crystal; symmetry; method; cell volume per atom [Å^3/atom]
Zr₂Pb₂C; P3̄m1; r2SCAN meta-GGA; 22.7